Simulation summary

gaseous Ru(acac)(CO)2, name: (acetylacetonato)dicarbonylruthenium | G0W0@ωB97X-D3(BJ)//ωB97X-D3(BJ) (remark: not checked against measurements) | binding energy of occupied level 19 (counted from the highest, with levels of like energy grouped) 15.5 eV | binding energy of occupied level 20 (counted from the highest, with levels of like energy grouped) 15.5 eV | binding energy of occupied level 21 (counted from the highest, with levels of like energy grouped) 15.8 eV | binding energy of occupied level 22 (counted from the highest, with levels of like energy grouped) 16.3 eV | binding energy of occupied level 23 (counted from the highest, with levels of like energy grouped) 16.8 eV | binding energy of occupied level 24 (counted from the highest, with levels of like energy grouped) 17.8 eV